DFT results

Na2AgNbO4 in I-42m by PBEsol → total (electronic + ionic) dielectric constant 6.5
Ba2Mg3In in R-3m, no. 166 by OFR2 → electronic density of states near the Fermi level (within about 0.2 eV) 0.834 states/eV per atom
RbNaIn2Br4 in P2/m, no. 10, constrained to the KNaIn2Br4 lattice by EV93 → computed band gap 2.60 eV
CaScCu2Ge2 in P-3m1 by r2SCAN → ρ × λ parallel to the c axis 24.72 10⁻¹⁶ Ω m²
vanadium aluminum carbide MAX phase, [11-20] axis strained uniaxially by -1% by LDA → volume 11.4 Å3/atom
LaCoH6 in R-3m, no. 166, (0001) in-plane biaxial strain of -1.5% by PET-OMat-S (machine-learned potential) → volume 8.2 Å3/atom
Zr4NiCo in I422, no. 97 by r2SCAN → electronic density of states near the Fermi level (within about 0.2 eV) 1.139 states/eV per atom
RuRhInSn in F-43m by rev-vdW-DF2 → volume 16.7 Å3/atom